Calculations on Y₂O₄ (space group P3̄m1, no. 164) with r²SCAN yield an E_form of -3.1 eV per atom. Calculations on Sn₂Mg₂Ba (space group P4/nmm, no. 129) with r²SCAN yield an avg. imaginary dielectric constant from band-to-band transitions (800–2500 nm) of 9.8, an average 700–1350 nm optical absorption per particle volume for a small spherical nanoparticle in water of 5.1 μm² per μm³ and an average 400–700 nm optical absorption per particle volume for a small spherical nanoparticle in water of 11.7 μm² per μm³. With r2SCAN+U, we obtain for BaFeP₂O₈ (space group C2/m, no. 12) a bulk modulus K of 59 GPa. With r²SCAN, we obtain for NiMoB₂ (space group Pnma, no. 62) a width of the hyperbolic energy window of 0.00 eV, a CIE 1976 a,b chroma of 5, a CIE 1976 lightness (L*) of 77.5, a colour coordinate a* of 5, a b* color value (+ yellow, − blue) of 1 and a lowest of the three principal plasma energies of 2.28 eV.